Calculated properties

| Crystal | Space group | Functional | r2SCAN k-linear spin-splitting coefficient at the CBM [eV Å] | Rashba-like share of the spin pattern at the bottom of the conduction band (r2SCAN meta-GGA) [%] | Valence-band-edge valley splitting calculated with r²SCAN [meV] |
|---|---|---|---|---|---|
| cubic TeSe₂O₆ | #205 | r2SCAN with spin-orbit coupling | 0.00 | 0.00 | 0.000 |
| tetragonal ZnBe₃Se₄ | #121 | r2SCAN with spin-orbit coupling | 0.00 | 0.00 | 0.000 |